Crystal; System; Theory; Remark; ¹⁷⁷Hf isotropic hyperfine parameter a_iso [MHz]; Axial part (A∥ − A_iso)/2 of the ¹⁷⁷Hf hyperfine tensor [MHz]
monoclinic HfO2; S substituting for O (SO), charge +1, spin 1/2, on the O site with 3 Hf at a mean 2.08 Å, about C1 symmetry, nucleus: Hf with 6 O at 2.06 to 2.17 Å and 1 S at 2.44 Å, 2.44 Å from the atom with the most spin; HSE06; "this charge is never the stable one; the isotropic part lacks core polarization"; -13.9; -0.72